Calculations on tetragonal TiGeO4 (space group I-4m2, No. 119) (ε_biax = -1.2% in the (001) plane) with rigid-ion Morse (force field) yield an elastic strain energy of 3.375 meV per atom and a mean in-plane stress (negative in compression) of -4.190 GPa.

Calculations on RuIn3 (space group P42/mnm) (+2% biaxial strain in the (110) plane, other dimensions held) with PBEsol yield an elastic strain energy of 11.56 meV per atom and a mean in-plane stress (negative in compression) of 3.993 GPa.

With MACE-MPA-0 (machine-learned potential), we obtain for beta-TeO3 (ε_biax = -1.5% in the (11-20) plane) an elastic strain energy of 5.090 meV per atom and a mean in-plane stress (negative in compression) of -4.567 GPa.

Calculations on monoclinic ZrSe2Br2 (space group C2/m, No. 12) (ε_biax = -3.6% in the (001) plane) with rVV10 yield an elastic strain energy of 21.05 meV per atom and a mean in-plane stress (negative in compression) of -3.543 GPa.

Calculations on Ti3Mo2 (space group R-3m) (+2% biaxial strain in the (0001) plane) with MACE-MPA-0 (machine-learned potential) yield an elastic strain energy of 9.840 meV per atom and a mean in-plane stress (negative in compression) of 4.975 GPa.

With rVV10, we obtain for trigonal MoTa2Se4Te2 (space group P3m1, No. 156) (uniaxial strain ∥ [11-20]: -3.6%, transverse dimensions constant) (remark: doubtful) an elastic strain energy of 13.44 meV per atom.

With MACE-MPA-0 (machine-learned potential), we obtain for trigonal CuAsS (space group P-3m1, No. 164) (ε_biax = -1.6% in the (10-10) plane) an elastic strain energy of 3.493 meV per atom and a mean in-plane stress (negative in compression) of -1.764 GPa.

Calculations on BeMg3SeTeS2 (space group Cm) (+1.6% uniaxial strain along [010]) with PET-OMat-S+D3(BJ) (machine-learned potential) yield an elastic strain energy of 1.024 meV per atom and a σ_uniaxial (tensile > 0) of 0.875 GPa.